Simulation summary

crystal  case  functional  remark  computed mean energy of the majority-spin Mo d level in the gap (above the valence band edge) [eV]  computed bottom of the majority-spin Mo d level in the gap (above the valence band edge) [eV]  computed top of the majority-spin Mo d level in the gap (above the valence band edge) [eV]  filling of the majority-spin Mo d level in the gap [%]  share on Mo of the majority-spin Mo d level in the gap [%]
In2O3:Mo (Ia-3, 6.25% of In sites, [Mo] = 1.9×10²¹ cm⁻³)  neutral dopant in a periodic supercell, site coordinated by 6 O, undoped r2SCAN lattice parameters, site symmetry -3, without SOC  HSE06 on r2SCAN geometries  not checked against measurements; another form is close in energy, and other methods may prefer it  2.46  2.36  2.51  100  78
SnO2 (P42/mnm) with Mo on 6.25% of the Sn sites (1.7×10²¹ cm⁻³)  periodic array of neutral dopants, at the undoped r2SCAN lattice, no spin-orbit coupling  r²SCAN  not checked against measurements; dopant states pin the Fermi level, so the carrier count is an estimate  1.30  1.21  1.36  100  76